DFT results

formula & symmetry & system & functional & remark & result \\
\hline
AlB₂N₃ & P3m1 & - & PBEsol & - & lattice constant a 2.740 Å; lattice constant c 13.62 Å; density 3.398 g/cm³; mean distance to the nearest neighbour 1.597 Å \\
2H-SnS₂ & - & +2.4% (0001) biaxial strain & PBE+D3(BJ) & - & lowest optical phonon at the zone centre (negative if imaginary) 191.1 cm⁻¹ \\
CaCoV₂O₇ & P2₁ & - & r²SCAN & - & net magnetic moment 0.45 μB/atom \\
CdZn & P6̄m2 & - & PBEsol & without LO-TO splitting & highest zone-center phonon frequency 157 cm-1 \\